First-principles data

Calculations on Sn7C (Pmm2, No. 25) (+0.75% uniaxial strain along [001]) with DFT-PBEsol yield a lowest zone-centre optic mode frequency (negative when imaginary) of 31.63 cm⁻¹.

Calculations on orthorhombic magnesium silicon nitride (Pna21, No. 33) (+0.8% biaxial strain in the (001) plane) with MS0 yield an energy difference ΔE with respect to the unstrained lattice of 1.530 meV atom⁻¹ and a direction-averaged in-plane stress σip (positive for tension) of 3.312 GPa.

With DFT-PBEsol, we obtain for Ca2MgS3 (P-3m1) a calculated band-gap energy of 2.33 eV.

Calculations on Be4SO3 (Amm2, No. 38) with DFT-HSE06 yield a mean nearest-neighbour (NN) distance of sulfur for a coordination number of 4 of 1.989 Å.